Formula  System  Method  Result
transition state for the gas-phase protolysis reaction RhCl(PF3)2 + N2H4 → Rh(NH2NH)(PF3)2 + HCl  step 1 of 2 on the singlet surface  ωB97X-D3(BJ)  H–Cl distance (bond formed in the reaction) 2.07 Å; Mayer bond order of the H–Cl bond formed in the reaction 0.21
activated complex in the gas-phase protolytic reaction TaCl5 + HN(CH3)2 → Ta(N(CH3)2)Cl4 + HCl  on the singlet potential energy surface  ωB97X-D3(BJ)  H···Cl separation in the nascent bond 1.38 Å; Mayer bond index for the forming H-Cl bond 0.75
transition state for the gas-phase protolysis reaction SiHCl3 + (CH3)2NNH2 → SiHCl2NHN(CH3)2 + HCl  on the singlet potential energy surface  ωB97X-D3(BJ)  H···Cl separation in the nascent bond 1.80 Å; Mayer bond index for the forming H-Cl bond 0.36
prereaction complex for gas-phase formation of Nb(NH2NH)Cl4 and HCl from NbCl5 and N2H4 by protonolysis  total electron spin 0  ωB97X-D3(BJ)  H–Cl distance (bond formed in the reaction) 2.59 Å; Mayer bond order of the H–Cl bond formed in the reaction 0.03
prereaction complex for gas-phase formation of In(HCOO)Cl2 and HCl from InCl3 and HCOOH by protonolysis  total electron spin 0  ωB97X-D3(BJ)  H–Cl distance (bond formed in the reaction) 2.06 Å; Mayer bond order of the H–Cl bond formed in the reaction 0.17
the product complex of the gas-phase reaction SiCl3(CH2CH2CH3) + Si(NH2)4 → Si(NH2)3(NHSiCl2(CH2CH2CH3)) + HCl  singlet; second reactant: a molecular model of an amino group; surface modeled: silicon nitride  ωB97X-D3(BJ)  H–Cl distance (bond formed in the reaction) 1.39 Å; Mayer bond order of the H–Cl bond formed in the reaction 0.78
gas-phase reaction HCl + Si(OCH3)(OSiH3)3 → CH3OH + SiCl(OSiH3)3  second reactant: a molecular model of a methoxy group; surface modeled: silica  ωB97X-D3(BJ)  R_H–Cl (reacting bond in reactant 1) 1.28 Å; Mayer bond order of the first reactant's reacting hydrogen–chlorine bond 0.99; separation between the Si and O atoms of the second reactant's reacting bond 1.62 Å; Mayer bond order of the second reactant's reacting silicon–oxygen bond 1.24; Si Hirshfeld charge (reaction site, second reactant) 0.6 e
product complex of the gas-phase protolysis Co(tmeda)Cl2 + HI → Co(tmeda)ClI + HCl  quartet; tmeda: tetramethylethylenediamine  ωB97X-D3(BJ)  H–Cl distance (bond formed in the reaction) 1.31 Å; Mayer bond order of the H–Cl bond formed in the reaction 0.87
gas-phase formation of Mo(HCOO)Cl4 and HCl from MoCl5 and HCOOH by protonolysis  -  ωB97X-D3(BJ)  r_H–Cl (new bond in product 2) 1.28 Å; Mayer bond order (MBO) of the newly formed H–Cl bond in the second product 0.99
transition state for the gas-phase silylation reaction HfCl4 + SiHCl3 → Hf(SiCl3)Cl3 + HCl  on the singlet potential energy surface  ωB97X-D3(BJ)  H···Cl separation in the nascent bond 1.43 Å; Mayer bond index for the forming H-Cl bond 0.59
reactant complex of the gas-phase protolysis CuCl + (CH3)2NNH2 → Cu(CH3N(CH3)NH) + HCl  total electron spin 0  ωB97X-D3(BJ)  H–Cl distance (bond formed in the reaction) 4.53 Å; Mayer bond order of the H–Cl bond formed in the reaction 0.00
transition state (TS) of the reaction SiCl(CH3)3(g) + Si(NH2)4(g) → Si(CH3)3(NHSi(NH2)3)(g) + HCl(g)  singlet path, step 1 of 2; second reactant: a molecular model of an amino group; surface modeled: silicon nitride  ωB97X-D3(BJ)  H–Cl distance (bond formed in the reaction) 2.64 Å; Mayer bond order of the H–Cl bond formed in the reaction 0.00
activated complex in the gas-phase protolytic reaction TiCl4 + HN(CH3)2 → Ti(N(CH3)2)Cl3 + HCl  on the singlet potential energy surface  ωB97X-D3(BJ)  H···Cl separation in the nascent bond 1.43 Å; Mayer bond index for the forming H-Cl bond 0.70
gas-phase addition TS for MoOCl4 + HCl → Mo(OH)Cl5  on the singlet potential energy surface  ωB97X-D3(BJ)  length of the H-Cl bond being cleaved 1.59 Å; Mayer bond order of the scissile hydrogen–chlorine bond 0.46; Mo···Cl separation in the nascent bond 2.61 Å; Mayer bond index for the forming Mo-Cl bond 0.68; H···O separation in the nascent bond 1.18 Å; Mayer bond index for the forming H-O bond 0.47
transition state for the gas-phase protolysis reaction WOCl4 + HI → WOCl3I + HCl  on the singlet potential energy surface  ωB97X-D3(BJ)  H···Cl separation in the nascent bond 1.50 Å; Mayer bond index for the forming H-Cl bond 0.51
reactant complex of the gas-phase protolysis TiCpCl3 + HCOOH → Ti(HCOO)CpCl2 + HCl  total electron spin 0  ωB97X-D3(BJ)  H–Cl distance (bond formed in the reaction) 2.33 Å; Mayer bond order of the H–Cl bond formed in the reaction 0.08
transition state for the gas-phase silylation reaction VOCl3 + SiH4 → VO(SiH3)Cl2 + HCl  on the singlet potential energy surface  ωB97X-D3(BJ)  H···Cl separation in the nascent bond 1.42 Å; Mayer bond index for the forming H-Cl bond 0.58
transition structure of the gas-phase MoCl5 + Si(OH)(NH2)3 → Mo(OSi(NH2)3)Cl4 + HCl reaction  doublet path; second reactant: a molecular model of a silanol on nitride; surface modeled: silicon nitride  ωB97X-D3(BJ)  H···Cl separation in the nascent bond 1.49 Å; Mayer bond index for the forming H-Cl bond 0.58
the transition state of the gas-phase protolysis TaCl5 + HI → TaCl4I + HCl  singlet path  ωB97X-D3(BJ)  H···Cl separation in the nascent bond 1.63 Å; Mayer bond index for the forming H-Cl bond 0.36
product complex of the gas-phase silylation ScCp2Cl + SiH4 → Sc(SiH3)Cp2 + HCl  total electron spin 0  ωB97X-D3(BJ)  H–Cl distance (bond formed in the reaction) 1.32 Å; Mayer bond order of the H–Cl bond formed in the reaction 0.82
prereaction complex for gas-phase formation of Sn(NH2NH)Cl and HCl from SnCl2 and N2H4 by protonolysis  total electron spin 0  ωB97X-D3(BJ)  H–Cl distance (bond formed in the reaction) 2.55 Å; Mayer bond order of the H–Cl bond formed in the reaction 0.06
the transition state of the gas-phase protolysis WOCl4 + HCOOH → WO(HCOO)Cl3 + HCl  singlet path  ωB97X-D3(BJ)  H···Cl separation in the nascent bond 1.29 Å; Mayer bond index for the forming H-Cl bond 0.96
gas-phase reaction HfCl4 + Si(OOH)(OSiH3)3 → Hf(OOSi(OSiH3)3)Cl3 + HCl  second reactant: a molecular model of a hydroperoxide; surface modeled: silica  ωB97X-D3(BJ)  r_H–Cl (new bond in product 2) 1.28 Å; Mayer bond order (MBO) of the newly formed H–Cl bond in the second product 0.99
pre-reactive complex in the gas-phase reaction of MoCl5 with CH3CH(CH3)OH forming Mo(CH3CH(CH3)O)Cl4 and HCl  spin multiplicity 2  ωB97X-D3(BJ)  H–Cl distance (bond formed in the reaction) 2.52 Å; Mayer bond order of the H–Cl bond formed in the reaction 0.00